Within PBEsol on r2SCAN+rVV10 geometries, the perovskite polymorph of SrHfO$_{3}$ (coherently strained (111) film, biaxial ε$_{∥}$ = -2%, P21/c symmetry, referred to pseudocubic axes with c ≥ b ≥ a) (remark: not checked against measurements) is found to have an average a-axis dynamical effective charge of oxygen of -2.74 e, a mean Born charge of oxygen in the b direction of -2.74 e and an average Born effective charge of O along the c axis of -2.74 e.
AlEt2Cl adsorbed on α-cristobalite SiO2(101) with 4.9 single silanols per nm² (coverage 0.61 per nm², intact) was studied in rev-vdW-DF2//r2SCAN+rVV10 (remark: the same calculation in r2SCAN+rVV10 missed its lab check; counts from the monomer, though the vapour can be largely dimers), where its adsorption energy E$_{ads}$ (negative = exothermic) equals -1.36 eV.
The reaction H(g) + Cl* → HCl(g) (abstraction by a radical) at a surface Si atom on chlorine-terminated Si(001)-2×1 surface with one germanium atom just beneath the reaction site (A = 2.36 nm² per surface cell) was studied in r2SCAN+rVV10, where its ΔZPE‡ (transition state minus adsorbed state) equals 0.00 eV, its zero-point vibrational contribution to the energy of the activated complex, relative to the separated reactants equals 0.02 eV, its zero-point energy correction to the adsorption energy before reaction equals 0.02 eV and its zero-point correction to ΔE$_{rxn}$, from the separated reactants to the separated products equals 0.14 eV.
An H atom (neighbours Ga at 1.58 Å (which has 3 O), Zn at 1.65 Å (2 O); nearest O at 2.28 and 2.39 Å; H at 2.25 Å) at an O vacancy holding two H (charge 0; as two H on metals; the missing O was bonded to 1 In, 1 Ga and 1 Zn; nearest metals Zn at 1.5 Å, Ga at 2.0 Å, In at 2.2 Å, Ga at 2.8 Å and Zn at 3.7 Å) in amorphous mixed oxide of indium, gallium and zinc in the atomic proportions 2:1:1 was studied in r²SCAN (remark: such values missed their lab check, which had only other elements; a learned potential made the glass), where its electric quadrupole coupling constant C_Q of the ²H nucleus equals 0.089 MHz and its asymmetry η$_{Q}$ of the quadrupole coupling tensor equals 0.26.
Within r2SCAN ΔSCF, a $\mathrm{Va_{O}}$-$\mathrm{Si_{In}}$ pair in bixbyite In$_{2}$O$_{3}$ (charge +3, on the In site with 6 O at 2.13 to 2.23 Å, atom: Si with 4 O at 1.66 to 1.69 Å, part of the defect) (remark: such values missed their lab check; the frozen core may make Si's shifts 10 to 20% too large) is found to have a Si 2p BE shift referenced to the silicon-on-indium defect with charge +1 of 0.15 eV, a Si 2p initial-state CLS vs. Si_In (q = +1) of -0.17 eV and a final-state contribution to the Si 2p core-level shift relative to Si on the In site in charge state +1 of 0.32 eV.
Within DFT-LDA, P42/nmc Hf$_{0.5}$Zr$_{0.5}$O$_{2}$ containing 3.12 cation% La, 3.12 cation% Sc and compensating vacancies on 1.56% of O sites (zero external stress, random alloy modelled by one Hf$_{15}$Zr$_{15}$LaScO$_{63}$ SQS) (remark: the same calculation in r2SCAN+rVV10 missed its lab check; the tetragonal cell is distorted, and is tetragonal only on average) is found to have an average low-frequency dielectric constant at constant strain of 33.3, a minimum principal static dielectric constant (clamped, constant strain) of 22.1, an intermediate principal value of the clamped static dielectric tensor of 37.2 and a maximum principal static dielectric constant, strain-clamped of 40.6.
Within transition-state theory on optB88-vdW//r2SCAN+rVV10, the reaction [C6H5N]H* + Ru(EtCp)(NC4H4) → [C6H5N]Ru(NC4H4)* + EtCpH (Ru(EtCp)(NC4H4) = (ethylcyclopentadienyl)(pyrrolyl)ruthenium) at a full inhibitor layer of aniline (bound by aniline → C6H6N* + ½ H2; 1.9 per nm²) on pristine Ru(0001) (10 Pa gas pressure, 1.57 nm² cell) (remark: not checked against measurements; a higher saddle may lie on the way; other bonds change too; with estimated vibrations) is found to have a lg(k/s⁻¹) for the reaction starting from the adsorbed state, 250 °C of -4.7.
butanal adsorbed on bare W(110) (adsorbed without dissociation, 0.88/nm²) was studied in vdW-DF2, where its shortest C_ads–W_surf bond distance equals 2.23 angstrom.
the aqueous oxidation of the Si-Ge bond of SiF3-GeH3 (a cluster model of SiGe) by peracetic acid (3 further explicit waters, etchant at 1 mol/L, an alternative to the lowest path found, multistep oxidation) was studied in ωB97M-V/SMD//B3LYP-D4 (remark: this method missed its lab check; ωB97M-V's barriers for Ge and SiGe are far above those from measured etch rates), where its effective activation Gibbs energy at 25 °C (maximum rise above the lowest preceding minimum, reactants included) equals 51.6 kJ mol⁻¹.
Within LAK on r2SCAN geometries, an In atom (neighbours O at 2.09, 2.09, 2.12, 2.20 and 2.47 Å; nearest metal Ga at 3.07 Å; 2.7 Å from the defect) at an O vacancy (charge +1; the missing O was bonded to 3 In and 1 Ga; nearest metals In at 1.6 Å, Ga at 2.0 Å, In at 2.5 Å, In at 2.7 Å and Zn at 3.3 Å) in amorphous mixed oxide of indium, gallium and zinc in the atomic proportions 3:2:1 (remark: a learned potential made the glass; it may ionize in a larger cell; this form is never the stable one in HSE06) is found to have an atomic s spin population ρ$_{s}$ in the PAW sphere of 0.007 electrons, a n$_{p}$↑ − n$_{p}$↓ within the atomic PAW sphere of 0.000 electrons and a n$_{d}$↑ − n$_{d}$↓ in the atom's PAW sphere of 0.000 electrons.
Within LC-ωPBE-D3(BJ)/SMD//B3LYP-D4 with no outer waters, the aqueous conversion of [Cu(C7H6N2)(OH)(H2O)4]⁺ (octahedral, doublet, ligand bound by 1 ring N, protonated at ring N) to [Cu(C7H6N2)(OH)(H2O)2]⁺ (square planar, doublet, ligand bound by 1 ring N, protonated at ring N) (balanced by liquid water; ligand, in any protonation state: benzimidazole) (remark: not checked against measurements) is found to have a standard Gibbs energy difference (products − reactants) at 25 °C of -14.0 kJ mol⁻¹.
the gas-phase reaction TeCl(OH) → TeCl + OH was studied in a collision-limit estimate on PBE0-D3(BJ) (remark: not checked against measurements; spin-orbit coupling is treated only roughly), where its log10 of the upper limit to the high-pressure-limit rate constant (s⁻¹) at 200 °C equals -11.9, its log10 of the upper limit to the high-pressure-limit rate constant (s⁻¹) at 300 °C equals -6.9 and its log10 of the upper limit to the high-pressure-limit rate constant (s⁻¹) at 400 °C equals -3.4.
Within r2SCAN with HSE06 band edges, $\mathrm{Mg_{Al}}$ in CuAu-I Ga$_{0.5}$Al$_{0.5}$As (ordered compound, μ$_{i}$ set to the pure elements) (remark: not checked against measurements) is found to have an E$_{form}$ (E$_{F}$ at midgap) of 0.29 eV and a favored charge state for the Fermi level at the gap center of -1 e.
Within RPBE//rev-vdW-DF2, the reaction (Cp)* → cyclo[CCHCHCHCH]* + H* on N-terminated ε-TaN(10-11) (remark: not checked against measurements) is found to have a surface reaction energy ΔE, each adsorbate in its own cell of -0.88 eV.
Within rev-vdW-DF2, a 4-atom Ag nanocluster on the CH$_{3}$-capped Si(111) surface, one CH$_{3}$ per top Si atom (lowest total energy among the structures sampled, no cluster-surface reaction) (remark: the same calculation in r2SCAN+rVV10 missed its lab check) is found to have a binding energy per atom relative to isolated adatoms (positive = bound) of 1.15 eV, an adatom detachment energy (one atom, final state an isolated adatom) of 1.95 eV, a formation energy per metal atom (reference: bulk metal) of 1.46 eV, a cohesive energy per atom of the adsorbed cluster, including its bonding to the surface, vs. free atoms (positive = bound) of 1.31 eV and a binding energy relative to separate adsorbed clusters of 2 and 2 atoms (positive if bound) of 1.06 eV.
a free pair of neutral indium and hafnium atoms (lowest-lying state found, measured from the free-atom dissociation limit) was studied in scalar-relativistic LDA (remark: not checked against measurements; lacks spin-orbit coupling, which matters here), where its two-body interaction energy at 1.8 Å separation equals 8.331 eV, its two-body interaction energy at 2 Å separation equals 2.419 eV, its two-body interaction energy at 2.2 Å separation equals -0.360 eV, its two-body interaction energy at 2.4 Å separation equals -1.591 eV and its two-body interaction energy at 2.6 Å separation equals -2.199 eV.